Simulation summary

clausthalite (PbSe) by GGA-PBE -> bulk modulus 48 GPa [experimental value: bulk modulus 50 GPa]